| Crystal | Case | Method | Remark | Ea,app (from the gas-phase reactant) [eV] |
|---|---|---|---|---|
| reaction MoCp(CO)2(NO)* → MoCp(CO)(NO)* + CO* on Mo(110) precovered with 1.7 (Cp) per nm² | surface cell area 1.75 nm² | rev-vdW-DF2 | this method missed its lab check on clean surfaces' barriers | -5.81 |